BaCu2Zn3 (P6/mmm) | r2SCAN | width of the hyperbolic range of photon energy 0.00 eV | chroma C* 2 | lightness L* 84 | redness a* 0.00 | yellowness b* 2 | least plasma energy over polarisations 4.77 eV
CaMgZn4 (F-43m) | r2SCAN, for the best-conducting or the mean polarisation | energy of the lowest plasmon for the best-conducting or the mean polarisation 11.44 eV